DFT results

formula, symmetry, method, result
SrAlTcO5, C2/c, DFT (r2SCAN), mean Bader charge (Sr) 1.65 e; mean Bader charge (Al) 2.56 e; mean Bader charge (Tc) 2.42 e; mean Bader charge (O) -1.33 e
ordered Mg0.75Zn0.25Ga3, P4/mmm, DFT (r2SCAN), mean Bader charge (Mg) 1.58 e; mean Bader charge (Zn) 0.12 e; mean Bader charge (Ga) -0.40 e
BaPd2InGa, P4/nmm, DFT (r2SCAN), mean Bader charge (Ba) 1.27 e; mean Bader charge (Pd) -0.87 e; mean Bader charge (In) 0.25 e; mean Bader charge (Ga) 0.21 e
MnPdPt4As, P4/mmm, DFT (r2SCAN), mean Bader charge (Mn) 1.12 e; mean Bader charge (Pd) -0.13 e; mean Bader charge (Pt) -0.36 e; mean Bader charge (As) 0.47 e